{"compound": "2H-MoS2", "space_group": "P63/mmc", "system": "C on S's site next to Re on Mo's site, 2H polytype, at the measured lattice, charge +1, Cs symmetry, local vibrational mode: the 3rd highest of 3", "method": "r²SCAN", "fraction of the mode's kinetic energy localized on the defect's C atom": 0.86, "mode KE fraction on one Mo at 2.02 Å from defect C (higher of 2 values)": 0.06, "fraction of the mode's kinetic energy on a Mo atom 2.02 Å from the defect's C atom (smaller fraction of 2 such atoms)": 0.04, "polar angle θ of the displacement relative to c (defect C) [deg]": 21}
{"compound": "CZr", "space_group": "Fm-3m", "system": "vacancy-assisted Y migration, Zr-site substitutional–vacancy pair, vacancy also on the Zr site", "method": "r²SCAN", "remark": "this method missed its lab check; a lower path may be missing", "extrinsic diffusion activation energy (fixed vacancy concentration) [eV]": 4.35}